| Crystal | Symmetry | Method | Mean atomic volume [Å^3/atom] |
|---|---|---|---|
| hexagonal Nb3LaS6 | P6_322 | r2SCAN+rVV10 | 21.3 |